Calculated properties

formula & symmetry & system & functional & average volume per atom [Å³ per atom] \\
\hline
K2Ba5F12 & P1 & - & r²SCAN+rVV10 & 21.2 \\
hexagonal KMo$_{10}$S$_{26}$Ti$_3$ & P-6, hexagonal & - & r²SCAN & 24.3 \\
Fe$_5$(BO$_3$)$_4$ & #2 & - & r²SCAN+U & 9.9 \\
AuHf$_{30}$C$_{15}$PBr$_{29}$ & #8 & - & r²SCAN & 21.3 \\
PbMgO$_3$ & #148 & - & r²SCAN & 12.2 \\
NaCa$_{14}$Ru(O$_2$)$_{16}$ & #44 & - & r²SCAN & 12.1 \\
MgZnP4 & P21/c & - & r²SCAN & 21.3 \\
ZrTaCN & P4/mmm & - & r²SCAN & 11.6 \\
ScHf$_8$TiN$_{12}$ & #10 & - & r²SCAN & 12.3 \\
TlSc$_3$S$_5$ & #11 & - & r²SCAN & 23.1 \\
SrFe$_2$Ge$_2$ & #12 & - & r²SCAN & 18.7 \\
Li4Cu(C6H4O3N)4(OH)·3H2O & P1 & - & r²SCAN+D4 & 9.6 \\
VNi$_{14}$Si & #47 & - & r²SCAN & 10.7 \\
Hf$_2$Zr$_2$Tl$_2$C$_3$ & #164 & spin polarization neglected & r²SCAN & 16.7 \\
Li$_2$(NH$_3$)$_2$Te & #12 & - & vdW-DF3-opt2 & 12.0 \\
Ir$_6$Pt$_2$B$_8$IBr$_2$ & #2 & - & r²SCAN & 19.4 \\
AgAl(CO$_3$)(OH)$_2$ & #74 & - & r²SCAN+rVV10 & 9.9 \\
Hf$_2$Zr$_2$Pb$_2$C$_3$ & #164 & - & r²SCAN & 17.4 \\
ZnBeSi$_2$N$_4$ & #7 & - & HSE & 9.3 \\
Pd$_3$Te$_2$ & #155 & - & r²SCAN & 21.5 \\
Ba$_4$Nb$_9$O$_{16}$ & #139 & - & r²SCAN & 13.9 \\
TiVCo2SnBi & P-4m2 & - & r²SCAN & 16.9 \\
InZr$_2$N$_3$ & #166 & - & r²SCAN & 14.5 \\
Heusler ScAu$_2$Al & - & - & revTPSS & 17.3 \\